First-principles data

Q: What does GFN1-xTB (tight binding) give for SnGe (Pmna) (+0.5% biaxial strain in the (001) plane)?
A: The volume is 28 Å³/atom.

Q: What does PET-MAD-S 1.6 (machine-learned potential) give for In8P7As (Cm)?
A: The volume is 26 Å³/atom.